According to r2SCAN+rVV10, the point defect Ca_Cr in chromium gallium carbide MAX phase (P63/mmc, #194) (1 out of 16) (remark: doubtful) has a substitution energy of 0.2 eV.
According to BEEF-vdW, the point defect Cl_O (site 2 of 4) in orthorhombic IrBi3O7 (Cmcm, #63) (1 out of 28) has a substitution energy of 1.6 eV.